Calculations on BaMg$_{2}$As$_{2}$ (100) in I4/mmm, no. 139 (d$_{slab}$ = 17.2 Å) with HSE yield a calculated bandgap of 1.0 eV.

With HISS, we obtain for ScAuIn (10$\bar{1}$0) in P6$_{3}$/mmc, no. 194 (d$_{slab}$ = 12.4 Å) a calculated bandgap of 0.0 eV.

Calculations on Ni$_{8}$Ga$_{2}$Sb (001) in C2/m, no. 12 (d$_{slab}$ = 5.5 Å) with HSEsol yield a calculated bandgap of 0.0 eV.

With HSE12s, we obtain for KCuSe (11$\bar{2}$0) in P6$_{3}$/mmc, no. 194 (d$_{slab}$ = 4.1 Å) a calculated bandgap of 2.7 eV.